Relaxed structures from a DFT study of interstitial O near the interface of Al2O3 on Al0.25Ga0.75N(0001)

They can include metastable forms and reference structures, such as a clean host or a free molecule. Learned potentials proposed many of the starting structures, and made any amorphous part.

A periodic cell (Al71Ga56H4N75O80), relaxed in r2SCAN:
286
Lattice="11.4785 0 0 -0.4415 11.47 0 -0.3357 -0.4538 23.5157" pbc="T T T"
N 3.48 0.89 0.011
N 7.831 5.527 0.026
N 8.706 2.408 0.147
N 2.507 4.005 0.115
N 10.936 4.805 0.092
N 0.792 10.093 0.06
N 0.353 1.678 0.177
N 4.697 6.3 0.19
N 6.91 8.608 0.176
N 6.518 0.17 0.294
N 1.721 7.085 0.275
N 10.031 7.846 0.32
N 3.937 9.335 0.252
N 9.11 10.92 0.315
Ga 7.298 3.76 0.602
Al 5.161 1.468 0.711
Ga 2.174 2.183 0.72
Ga 10.488 3.013 0.702
Al 8.267 0.703 0.841
Ga 4.296 4.478 0.753
Ga 1.201 5.261 0.801
Ga 9.556 6.002 0.796
Ga 6.521 6.781 0.766
Al 3.472 7.58 0.839
Ga 2.555 10.629 0.758
Ga 10.949 11.34 0.804
Ga 0.343 8.357 0.851
Ga 8.657 9.093 0.894
Al 5.652 9.846 0.855
N 7.312 3.801 2.567
N 8.235 0.684 2.731
N 5.168 1.407 2.661
N 2.145 2.172 2.695
N 10.516 2.966 2.671
N 4.279 4.511 2.712
N 6.495 6.828 2.72
N 3.377 7.571 2.727
N 5.65 9.915 2.743
N 2.542 10.677 2.719
N 10.941 11.374 2.748
N 1.208 5.307 2.756
N 9.592 6.007 2.755
N 0.378 8.31 2.791
N 8.714 9.094 2.81
Ga 8.675 2.53 3.038
Al 6.501 0.204 3.342
Al 3.442 0.938 3.334
Ga 5.603 3.218 3.295
Ga 2.521 3.983 3.339
Ga 7.801 5.53 3.336
Ga 4.731 6.299 3.345
Ga 3.86 9.373 3.344
Ga 0.362 1.694 3.36
Ga 10.922 4.736 3.388
Al 1.664 7.047 3.372
Ga 10.056 7.802 3.381
Ga 6.939 8.6 3.403
Ga 0.802 10.116 3.4
Ga 9.163 10.892 3.399
O 8.353 2.964 4.82
N 6.541 0.189 5.244
N 3.442 0.887 5.252
N 0.401 1.692 5.315
N 5.547 3.247 5.258
N 2.508 3.983 5.294
N 7.77 5.65 5.293
N 4.775 6.334 5.307
N 1.656 7.034 5.271
N 10.041 7.798 5.332
N 3.838 9.391 5.296
N 0.837 10.115 5.346
N 9.213 10.755 5.342
N 10.914 4.672 5.351
N 6.979 8.599 5.356
Ga 5.199 1.442 5.91
N 9.022 2.214 5.88
Ga 7.201 3.936 5.934
Ga 4.253 4.539 5.894
Ga 9.592 5.996 5.927
Al 6.496 6.871 5.915
Ga 3.412 7.593 5.919
Ga 0.342 8.321 5.941
Al 8.749 9.037 5.938
Ga 5.618 9.882 5.924
Al 2.557 10.632 5.93
Ga -0.076 -0.094 5.971
Ga 8.298 0.494 6.024
Ga 2.156 2.178 5.953
Ga 1.205 5.265 5.959
Al 10.685 2.93 6.064
N 7.409 3.735 7.835
N 4.265 4.504 7.835
N 6.529 6.821 7.801
N 8.766 9.069 7.836
N 2.579 10.604 7.832
N -0.042 -0.059 7.933
N 5.187 1.442 7.86
N 2.099 2.218 7.934
N 1.264 5.233 7.934
N 9.624 5.993 7.87
N 3.433 7.627 7.872
N 0.353 8.309 7.892
N 5.583 9.872 7.873
N 8.292 0.607 7.969
N 10.62 2.912 7.952
Al 8.776 2.439 8.284
Ga 5.621 3.238 8.45
Ga 4.758 6.305 8.421
Ga 6.506 0.176 8.545
Ga 3.424 0.914 8.523
Al 2.577 3.968 8.492
Ga 10.93 4.728 8.546
Ga 7.84 5.538 8.48
Ga 1.687 7.053 8.517
Ga 10.067 7.774 8.519
Ga 6.969 8.623 8.454
Al 3.861 9.374 8.484
Ga 0.822 10.086 8.546
Ga 9.225 10.844 8.545
Al 0.384 1.666 8.591
N 8.787 2.479 10.251
N 4.774 6.28 10.338
N 5.609 3.269 10.379
N 2.661 3.977 10.401
N 7.818 5.536 10.422
N 6.948 8.696 10.388
N 3.867 9.411 10.382
N 6.468 0.203 10.503
N 3.384 0.885 10.494
N 0.327 1.664 10.525
N 10.889 4.707 10.507
N 1.703 7.027 10.492
N 10.07 7.753 10.466
N 0.865 10.038 10.514
N 9.238 10.87 10.481
Ga 7.429 3.697 10.888
Ga 1.248 5.2 10.909
Ga 8.309 0.717 11.02
Ga 5.135 1.514 11.048
Al 10.456 2.922 11.011
Al 4.393 4.562 10.989
Ga 6.51 6.859 10.967
Ga 3.503 7.595 10.987
Ga 8.756 9.1 11.02
Al 5.608 9.902 11.01
Ga 2.101 2.224 11.085
Al 2.565 10.595 11.125
Ga -0.043 -0.192 11.211
Ga 9.546 6.005 11.188
Ga 0.348 8.252 11.156
H 8.391 0.8 12.556
O 7.347 3.359 12.734
O 4.754 4.766 12.746
O 1.188 4.987 12.737
O 6.601 7.33 12.735
O 5.349 9.886 12.747
O 3.874 7.463 12.791
O 9.07 8.951 12.841
O 4.737 2.032 12.861
O 10.41 2.971 12.852
O 2.602 10.782 12.922
O 1.877 2.42 12.999
O 9.004 6.102 13.014
O -0.234 10.713 13.007
O 0.24 7.87 13.059
Al 5.704 3.396 13.615
Al 8.158 7.636 13.568
Al 8.771 2.831 13.727
Al 0.513 3.556 13.664
Al 5.323 8.27 13.708
Al 3.988 6.013 13.816
Al 0.843 6.369 13.794
Al 4.178 10.715 13.838
Al 3.323 2.178 13.999
Al 10.579 9.183 13.96
Al 1.147 11.158 14.199
O 8.684 1.271 14.628
O -0.363 5.345 14.597
O 2.407 6.172 14.67
O 5.541 0.392 14.819
O 4.137 3.568 14.841
Al 9.335 5.689 14.795
O 6.965 8.549 14.765
O 5.105 6.757 14.928
O 4.242 9.289 14.874
O 3.09 0.706 15.012
O 9.025 3.935 15.042
O 9.607 7.591 14.994
O 0.434 0.8 15.063
O 6.675 2.91 15.082
O 0.76 9.651 15.133
O 9.476 10.184 15.131
Al 10.163 0.438 15.264
Al 7.039 1.085 15.435
O 0.858 3.349 15.401
O 7.528 5.843 15.523
Al 7.999 9.538 15.853
Al 6.512 7.222 16.019
Al 7.497 4.13 16.174
Al -0.114 4.736 16.329
Al 4.504 0.757 16.356
Al 2.351 6.353 16.435
O 7.26 11.005 16.416
Al 0.55 1.926 16.552
Al 4.348 3.873 16.585
Al 4.028 9.028 16.565
O 10.307 1.273 16.788
O 9.746 5.683 16.816
O 2.513 8.1 16.752
Al 0.993 9.119 16.781
O 0.734 6.138 16.887
Al 9.653 7.468 16.905
O 6.144 1.344 17.036
O 7.989 8.161 16.988
O 3.812 2.277 17.128
O 5.928 4.429 17.228
O 5.31 7.945 17.226
O 3.266 5.119 17.3
O 10.809 8.778 17.3
O 3.948 10.663 17.298
O -0.215 3.408 17.549
O 8.481 3.7 17.664
Al 7.152 0.295 17.934
Al 9.603 2.384 17.949
O 1.508 1.329 17.995
O 1.568 9.814 18.368
Al 9.074 5.247 18.549
O 8.476 1.111 18.655
Al 3.252 2.237 18.805
O 9.724 7.116 18.858
Al 5.06 7.584 18.946
Al 10.271 9.208 18.971
Al 1.514 -0.08 19.102
Al 5.881 4.55 19.05
O 5.891 10.712 19.091
O 2.093 3.596 19.204
Al 2.916 5.221 19.241
O 8.675 10.022 19.204
Al 4.075 10.574 19.214
O -0.639 10.924 19.177
Al 0.27 3.361 19.331
O 4.639 5.923 19.311
O 3.737 8.735 19.265
O 1.682 6.565 19.359
O 3.391 0.529 19.467
O 10.548 2.062 19.48
O 4.775 3.194 19.522
O 10.633 4.841 19.501
Al 1.941 8.369 19.524
Al 9.839 0.392 19.558
O 7.521 5.134 19.562
Al -0.185 6.577 19.686
Al 7.099 9.607 19.715
O 6.489 8.014 19.802
O 0.115 8.432 19.948
O 1.569 -0.342 21.019
O 6.693 1.993 21.214
O 0.53 3.521 21.213
O 3.028 5.037 21.171
O 3.973 10.535 21.192
O 9.282 0.53 21.286
O 2.039 8.589 21.345
O 3.375 2.204 21.412
Al 5.2 2.853 21.4
O 5.782 4.682 21.402
Al 3.168 0.38 21.545
O 8.914 3.769 21.458
Al 7.578 5.064 21.491
O 10.812 6.294 21.451
O 7.222 9.685 21.486
O 8.013 6.86 21.585
O 4.812 7.564 21.591
O 10.014 9.199 21.611
Al 0.464 9.518 21.624
Al 2.218 3.556 21.749
Al 10.576 4.471 21.686
Al 6.614 8.001 21.747
Al 8.316 2.04 21.752
Al 4.455 5.816 21.836
Al 3.66 8.926 21.902
Al 9.622 7.463 22.008
Al 8.739 10.394 22.012
H 0.028 1.187 22.671
H 6.199 -0.308 22.783
H 1.348 6.651 22.769
N 5.202 2.733 23.511

A periodic cell (Al71Ga56H4N75O80, charge +1, net moment 1 μB), relaxed in r2SCAN:
286
Lattice="11.4785 0 0 -0.4415 11.47 0 -0.3357 -0.4538 23.5157" pbc="T T T"
N 3.504 0.879 0.003
N 5.568 3.175 0.047
N 2.535 4.005 0.106
N 10.964 4.814 0.086
N 7.844 5.492 0.079
N 0.804 10.095 0.059
N 0.383 1.681 0.173
N 8.736 2.407 0.203
N 4.718 6.295 0.201
N 6.926 8.591 0.188
N 3.95 9.332 0.242
N 6.537 0.158 0.304
N 1.746 7.1 0.255
N 10.042 7.845 0.328
N 9.117 10.925 0.336
Al 5.178 1.451 0.715
Ga 2.215 2.181 0.696
Ga 10.518 3.021 0.682
Ga 7.325 3.726 0.668
Ga 2.57 10.622 0.747
Ga 4.318 4.474 0.754
Ga 1.239 5.278 0.766
Ga 9.577 5.999 0.791
Ga 6.542 6.764 0.78
Al 3.495 7.581 0.832
Ga 0.359 8.356 0.839
Al 5.663 9.828 0.848
Ga 10.965 11.344 0.789
Al 8.274 0.704 0.869
Ga 8.669 9.092 0.897
N 10.931 3.077 2.628
N 5.189 1.376 2.672
N 2.269 2.168 2.673
N 7.269 3.758 2.687
N 4.283 4.52 2.716
N 1.311 5.376 2.722
N 6.533 6.796 2.742
N 3.416 7.574 2.722
N 5.642 9.859 2.739
N 2.55 10.664 2.718
N 10.954 11.386 2.74
N 8.168 0.606 2.758
N 9.613 6.008 2.755
N 0.392 8.309 2.786
N 8.725 9.106 2.819
Al 6.448 0.117 3.345
Al 3.484 0.907 3.338
Ga 5.528 3.203 3.319
Ga 2.539 3.994 3.334
Ga 3.86 9.355 3.348
Ga 0.578 1.613 3.377
Ga 8.309 2.37 3.382
Ga 11.065 4.933 3.404
Ga 7.832 5.498 3.362
Ga 4.755 6.294 3.351
Al 1.717 7.087 3.373
Ga 10.063 7.822 3.375
Ga 6.953 8.575 3.405
Ga 0.81 10.104 3.393
Ga 9.172 10.903 3.399
N 10.044 2.845 3.65
N 6.49 0.156 5.247
N 3.406 0.885 5.255
N 0.367 1.681 5.305
N 5.6 3.203 5.281
N 2.524 3.976 5.288
N 10.946 4.767 5.334
N 7.808 5.523 5.316
N 4.791 6.312 5.311
N 1.668 7.042 5.271
N 10.026 7.845 5.327
N 3.826 9.38 5.3
N 0.817 10.116 5.338
N 6.985 8.56 5.358
N 9.16 10.857 5.35
O 8.562 2.41 5.474
Al 10.469 2.946 5.688
Ga 5.153 1.415 5.927
Ga 4.283 4.516 5.9
Ga 9.602 6.038 5.936
Al 6.522 6.809 5.915
Ga 3.423 7.578 5.929
Ga 0.344 8.321 5.942
Al 8.731 9.08 5.937
Ga 5.606 9.838 5.933
Al 2.54 10.624 5.933
Ga -0.082 -0.092 5.976
Ga 8.212 0.552 6.013
Ga 2.113 2.192 5.97
Ga 7.282 3.8 5.998
Ga 1.231 5.267 5.976
N 10.463 2.891 7.729
N 4.257 4.494 7.836
N 6.525 6.804 7.799
N 8.746 9.094 7.828
N 2.557 10.602 7.83
N -0.069 -0.059 7.921
N 8.263 0.684 7.918
N 5.147 1.439 7.869
N 2.052 2.228 7.93
N 7.409 3.704 7.897
N 1.245 5.222 7.934
N 9.604 6.01 7.865
N 3.423 7.618 7.875
N 0.339 8.311 7.887
N 5.573 9.867 7.874
Al 8.749 2.448 8.436
Ga 4.75 6.298 8.428
Ga 6.474 0.181 8.541
Ga 3.377 0.914 8.53
Al 0.299 1.702 8.502
Ga 5.598 3.228 8.473
Al 2.562 3.969 8.495
Ga 10.887 4.685 8.463
Ga 7.832 5.533 8.493
Ga 1.668 7.05 8.521
Ga 10.053 7.787 8.518
Ga 6.956 8.613 8.456
Al 3.842 9.371 8.488
Ga 0.8 10.091 8.548
Ga 9.195 10.869 8.527
N 8.773 2.466 10.324
N 4.76 6.276 10.342
N 5.591 3.265 10.394
N 2.646 3.979 10.396
N 10.865 4.684 10.448
N 7.803 5.532 10.428
N 6.931 8.692 10.385
N 3.846 9.411 10.38
N 6.449 0.202 10.488
N 3.355 0.887 10.492
N 0.287 1.686 10.467
N 1.684 7.028 10.487
N 10.054 7.755 10.459
N 0.841 10.043 10.508
N 9.206 10.877 10.46
Ga 7.401 3.706 10.92
Ga 1.218 5.196 10.883
Al 10.449 2.928 11.04
Al 4.372 4.561 11.001
Ga 6.494 6.858 10.977
Ga 3.485 7.593 10.989
Ga 8.74 9.101 11.017
Al 5.588 9.899 11.008
Ga 8.276 0.689 11.067
Ga 5.108 1.51 11.054
Ga 2.065 2.228 11.066
Al 2.543 10.595 11.126
Ga -0.067 -0.179 11.189
Ga 9.537 6 11.175
Ga 0.331 8.256 11.155
H 8.324 0.718 12.599
O 1.147 4.994 12.712
O 6.598 7.334 12.738
O 5.337 9.897 12.744
O 7.335 3.356 12.751
O 4.744 4.765 12.753
O 3.871 7.471 12.788
O 9.065 8.956 12.834
O 4.725 2.025 12.862
O 10.4 2.976 12.864
O 2.589 10.781 12.919
O 1.858 2.425 12.987
O 9.008 6.101 13.007
O -0.248 10.733 12.991
O 0.231 7.878 13.051
Al 5.689 3.388 13.632
Al 8.159 7.637 13.569
Al 8.76 2.841 13.749
Al 0.503 3.569 13.672
Al 5.32 8.282 13.71
Al 3.986 6.023 13.814
Al 0.833 6.374 13.784
Al 4.166 10.727 13.842
Al 3.304 2.176 13.994
Al 10.574 9.193 13.956
Al 1.138 11.16 14.193
O 8.687 1.275 14.629
O -0.362 5.344 14.599
O 2.398 6.165 14.658
O 5.544 0.395 14.823
O 4.134 3.555 14.842
Al 9.336 5.694 14.796
O 6.964 8.554 14.765
O 5.099 6.765 14.93
O 4.239 9.297 14.874
O 3.092 0.698 15.004
O 9.603 7.592 14.99
O 0.435 0.8 15.069
O 6.68 2.911 15.089
O 9.028 3.942 15.056
O 0.748 9.649 15.121
O 9.475 10.188 15.127
Al 10.163 0.442 15.27
Al 7.043 1.084 15.442
O 0.86 3.351 15.405
O 7.527 5.847 15.521
Al 8 9.541 15.853
Al 6.511 7.226 16.018
Al 7.5 4.135 16.181
Al -0.113 4.739 16.335
Al 4.511 0.758 16.358
Al 2.351 6.355 16.426
O 7.269 11.011 16.421
Al 0.552 1.929 16.557
Al 4.347 3.874 16.583
Al 4.03 9.028 16.564
O 2.513 8.102 16.743
O 10.307 1.281 16.792
O 9.748 5.685 16.821
Al 0.991 9.119 16.773
O 0.736 6.143 16.888
Al 9.651 7.469 16.908
O 6.149 1.343 17.044
O 7.99 8.165 16.99
O 3.817 2.277 17.131
O 5.929 4.43 17.225
O 5.313 7.946 17.229
O 3.267 5.123 17.299
O 10.808 8.778 17.301
O 3.952 10.663 17.301
O -0.207 3.414 17.559
O 8.483 3.702 17.673
Al 7.16 0.294 17.94
O 1.512 1.337 18.004
Al 9.604 2.385 17.96
O 1.569 9.815 18.363
Al 9.08 5.247 18.559
O 8.479 1.111 18.67
Al 3.271 2.236 18.809
O 9.727 7.108 18.866
Al 5.071 7.579 18.948
Al 5.893 4.543 19.042
Al 10.278 9.218 18.969
Al 1.52 -0.078 19.102
O 5.901 10.706 19.094
O 2.115 3.595 19.221
Al 2.923 5.231 19.24
O 8.683 10.023 19.224
Al 4.085 10.57 19.211
O -0.634 10.93 19.183
Al 0.285 3.351 19.334
O 4.653 5.915 19.315
O 3.744 8.729 19.268
O 1.684 6.568 19.36
O 3.401 0.529 19.474
O 10.552 2.063 19.49
O 4.807 3.179 19.532
O 10.638 4.833 19.526
Al 1.944 8.371 19.519
Al 9.843 0.394 19.573
O 7.527 5.119 19.58
Al -0.18 6.58 19.689
Al 7.106 9.602 19.724
O 6.501 8.006 19.81
O 0.116 8.438 19.951
O 1.581 -0.34 21.021
O 0.546 3.511 21.217
O 3.039 5.046 21.174
O 3.989 10.53 21.187
O 9.295 0.53 21.31
O 6.711 1.977 21.264
O 2.045 8.589 21.342
O 3.408 2.203 21.428
Al 5.222 2.847 21.404
O 5.792 4.668 21.435
Al 3.188 0.375 21.533
O 8.926 3.759 21.485
Al 7.584 5.041 21.504
O 10.826 6.302 21.457
O 7.229 9.674 21.501
O 8.018 6.833 21.613
O 4.824 7.556 21.598
O 10.019 9.197 21.63
Al 0.471 9.518 21.617
Al 2.24 3.555 21.733
Al 10.593 4.474 21.664
Al 8.336 2.034 21.784
Al 4.468 5.811 21.842
Al 6.624 7.987 21.75
Al 3.67 8.921 21.889
Al 9.628 7.46 22.011
Al 8.742 10.39 22.026
H 0.064 1.185 22.667
H 6.219 -0.319 22.793
H 1.379 6.686 22.75

A periodic cell (Al71Ga56H4N75O80, charge +1, net moment 1 μB), relaxed in r2SCAN:
286
Lattice="11.4785 0 0 -0.4415 11.47 0 -0.3357 -0.4538 23.5157" pbc="T T T"
N 3.479 0.891 0.011
N 5.535 3.188 0.004
N 7.828 5.529 0.031
N 2.506 4.005 0.114
N 10.936 4.809 0.087
N 0.791 10.094 0.06
N 0.354 1.678 0.174
N 8.704 2.411 0.162
N 4.696 6.3 0.189
N 6.909 8.609 0.178
N 6.514 0.169 0.291
N 1.721 7.087 0.272
N 10.029 7.847 0.321
N 3.935 9.335 0.25
N 9.109 10.918 0.313
Ga 7.289 3.765 0.588
Al 5.158 1.468 0.705
Ga 2.175 2.184 0.712
Ga 10.498 3.019 0.685
Ga 4.292 4.481 0.747
Al 8.262 0.693 0.826
Ga 1.202 5.264 0.79
Ga 9.556 6.004 0.788
Ga 6.518 6.784 0.76
Al 3.471 7.581 0.832
Ga 0.342 8.357 0.844
Al 5.649 9.844 0.85
Ga 2.554 10.628 0.75
Ga 10.948 11.339 0.795
Ga 8.656 9.092 0.888
N 7.309 3.804 2.574
N 8.232 0.687 2.726
N 5.166 1.407 2.662
N 2.142 2.173 2.694
N 10.514 2.971 2.668
N 4.277 4.511 2.712
N 6.494 6.829 2.721
N 3.377 7.571 2.724
N 5.649 9.915 2.741
N 2.541 10.676 2.717
N 10.94 11.375 2.746
N 1.208 5.308 2.752
N 9.591 6.009 2.754
N 0.378 8.31 2.789
N 8.713 9.096 2.809
Ga 8.671 2.535 2.95
Al 6.496 0.202 3.331
Al 3.438 0.936 3.325
Ga 0.362 1.693 3.347
Ga 5.595 3.216 3.284
Ga 2.519 3.984 3.33
Ga 7.801 5.538 3.323
Ga 4.729 6.3 3.338
Ga 3.857 9.372 3.335
Ga 10.926 4.743 3.374
Al 1.665 7.049 3.365
Ga 10.057 7.805 3.372
Ga 6.937 8.601 3.394
Ga 0.802 10.115 3.391
Ga 9.164 10.892 3.384
O 8.365 2.922 4.836
N 6.537 0.187 5.242
N 3.44 0.885 5.248
N 0.397 1.684 5.314
N 5.554 3.244 5.256
N 2.507 3.979 5.29
N 10.918 4.678 5.346
N 7.773 5.634 5.289
N 4.777 6.33 5.304
N 1.658 7.035 5.267
N 10.041 7.797 5.328
N 3.836 9.388 5.291
N 0.837 10.111 5.341
N 9.216 10.757 5.341
N 6.981 8.595 5.352
N 9.128 2.119 5.623
Ga 5.192 1.437 5.909
Ga 7.166 3.963 5.95
Ga 4.249 4.541 5.889
Ga 9.596 6.002 5.926
Al 6.496 6.869 5.909
Ga 3.414 7.591 5.916
Ga 0.344 8.318 5.938
Al 8.75 9.03 5.934
Ga 5.61 9.869 5.918
Al 2.557 10.628 5.926
Ga -0.064 -0.108 5.974
Ga 8.276 0.435 6.027
Ga 2.164 2.176 5.951
Ga 1.215 5.273 5.955
Al 10.749 2.959 6.065
N 7.453 3.69 7.825
N 4.274 4.495 7.831
N 6.535 6.806 7.795
N 8.762 9.079 7.831
N 2.577 10.604 7.828
N -0.046 -0.059 7.932
N 8.294 0.655 7.945
N 5.179 1.44 7.856
N 2.082 2.22 7.93
N 10.56 2.904 7.928
N 1.259 5.225 7.93
N 9.624 5.997 7.867
N 3.435 7.623 7.868
N 0.352 8.308 7.888
N 5.588 9.872 7.867
Al 8.774 2.43 8.449
Ga 4.759 6.301 8.422
Ga 6.496 0.178 8.543
Ga 3.412 0.912 8.527
Ga 5.625 3.226 8.453
Al 2.579 3.966 8.494
Ga 7.85 5.532 8.483
Ga 1.687 7.052 8.519
Ga 10.068 7.781 8.521
Ga 6.969 8.616 8.454
Al 3.86 9.373 8.483
Ga 9.225 10.848 8.543
Al 0.371 1.664 8.592
Ga 10.925 4.734 8.55
Ga 0.823 10.082 8.55
N 8.785 2.467 10.332
N 4.774 6.277 10.336
N 5.615 3.268 10.377
N 2.663 3.975 10.399
N 7.819 5.53 10.42
N 6.946 8.693 10.383
N 3.864 9.41 10.376
N 6.466 0.201 10.492
N 3.379 0.886 10.492
N 0.319 1.669 10.521
N 10.887 4.698 10.504
N 1.702 7.026 10.487
N 10.069 7.751 10.463
N 0.861 10.038 10.512
N 9.229 10.871 10.474
Ga 7.417 3.708 10.928
Ga 1.251 5.2 10.912
Al 4.393 4.561 10.994
Ga 6.508 6.859 10.972
Ga 3.502 7.594 10.988
Ga 8.754 9.096 11.023
Al 5.602 9.898 11.009
Ga 8.293 0.684 11.072
Ga 5.131 1.512 11.053
Ga 2.099 2.226 11.092
Al 10.467 2.924 11.055
Al 2.562 10.594 11.127
Ga -0.047 -0.194 11.213
Ga 9.547 6.006 11.196
Ga 0.347 8.251 11.161
H 8.342 0.713 12.604
O 4.758 4.767 12.748
O 1.186 4.991 12.736
O 6.606 7.335 12.733
O 5.346 9.894 12.744
O 7.345 3.358 12.754
O 3.879 7.467 12.787
O 9.074 8.949 12.838
O 4.734 2.034 12.857
O 10.41 2.974 12.877
O 2.599 10.782 12.919
O 1.874 2.426 13
O 9.006 6.098 13.016
O -0.237 10.718 13.005
O 0.24 7.87 13.055
Al 5.697 3.394 13.634
Al 8.162 7.637 13.575
Al 0.514 3.571 13.684
Al 5.327 8.279 13.711
Al 8.767 2.842 13.758
Al 3.993 6.02 13.815
Al 0.846 6.373 13.799
Al 4.175 10.723 13.842
Al 3.319 2.176 14.002
Al 10.58 9.183 13.968
Al 1.146 11.157 14.202
O 8.689 1.273 14.63
O -0.357 5.336 14.595
O 2.413 6.172 14.667
O 5.544 0.4 14.819
O 4.144 3.561 14.842
Al 9.341 5.693 14.806
O 6.969 8.554 14.764
O 5.109 6.763 14.926
O 4.245 9.295 14.874
O 3.094 0.698 15.007
O 9.613 7.592 14.991
O 0.438 0.8 15.07
O 6.687 2.913 15.089
O 9.032 3.942 15.063
O 0.753 9.646 15.128
O 9.475 10.187 15.13
Al 10.166 0.441 15.272
Al 7.043 1.085 15.442
O 0.872 3.353 15.414
O 7.531 5.849 15.523
Al 7.999 9.545 15.856
Al 6.514 7.227 16.022
Al 7.498 4.137 16.186
Al -0.109 4.741 16.337
Al 4.509 0.759 16.359
Al 2.356 6.359 16.434
O 7.262 11.012 16.422
Al 0.552 1.93 16.56
Al 4.346 3.874 16.588
Al 4.031 9.033 16.565
O 2.517 8.106 16.748
O 10.308 1.281 16.792
O 9.751 5.689 16.818
Al 0.992 9.117 16.78
O 0.735 6.153 16.876
Al 9.654 7.473 16.91
O 6.144 1.349 17.041
O 7.991 8.165 16.987
O 3.809 2.277 17.126
O 5.927 4.434 17.227
O 5.311 7.947 17.227
O 3.264 5.121 17.301
O 10.807 8.784 17.301
O 3.95 10.666 17.3
O -0.213 3.415 17.556
O 8.481 3.708 17.673
Al 7.152 0.301 17.94
O 1.511 1.336 18.004
Al 9.602 2.39 17.955
O 1.567 9.816 18.366
Al 9.074 5.253 18.555
O 8.475 1.117 18.661
Al 3.246 2.235 18.801
O 9.724 7.116 18.862
Al 5.06 7.586 18.946
Al 5.88 4.553 19.048
Al 10.273 9.217 18.971
Al 1.515 -0.079 19.104
O 5.892 10.715 19.094
O 2.094 3.599 19.211
Al 2.914 5.226 19.241
O 8.676 10.027 19.214
Al 4.077 10.576 19.215
O -0.639 10.931 19.179
Al 0.272 3.361 19.335
O 4.638 5.925 19.315
O 3.738 8.737 19.269
O 1.679 6.568 19.356
O 3.391 0.53 19.472
O 10.547 2.066 19.486
O 4.777 3.193 19.521
O 10.631 4.841 19.516
Al 1.941 8.372 19.522
Al 9.839 0.397 19.561
O 7.518 5.138 19.566
Al -0.184 6.583 19.69
Al 7.099 9.608 19.715
O 6.49 8.015 19.803
O 0.114 8.438 19.949
O 1.569 -0.341 21.021
O 6.69 1.99 21.229
O 0.529 3.518 21.217
O 3.025 5.042 21.173
O 3.976 10.537 21.195
O 9.283 0.534 21.294
O 2.038 8.589 21.346
O 3.379 2.206 21.417
Al 5.197 2.854 21.389
O 5.78 4.679 21.408
Al 3.169 0.381 21.538
O 8.91 3.769 21.465
Al 7.575 5.065 21.485
O 10.816 6.301 21.456
O 7.22 9.686 21.489
O 8.013 6.859 21.59
O 4.813 7.565 21.595
O 10.015 9.2 21.616
Al 0.464 9.518 21.619
Al 2.219 3.557 21.743
Al 10.575 4.475 21.671
Al 6.614 8.001 21.743
Al 8.316 2.041 21.753
Al 4.455 5.817 21.831
Al 3.66 8.927 21.897
Al 9.621 7.465 22.006
Al 8.739 10.393 22.007
H 0.031 1.186 22.668
H 6.19 -0.311 22.78
H 1.348 6.654 22.767
